Simulation summary

When AlGaSe4Tl2 (I-42m) is calculated with HSE06, the effective mass of electrons is 0.30 mₑ.

When the (11-20) facet of AlBa2Zn (R3m) (8.9 Å thick film) is calculated with HSE06, the WF is 2.6 eV.